ordered Cu2Zn0.5Hg0.5SnSe3Te (Cm) by r²SCAN -> energy relative to the composition-weighted average of Cu2HgSnSe3Te and Cu2ZnSnSe3Te in their Cm forms 4.081 meV atom⁻¹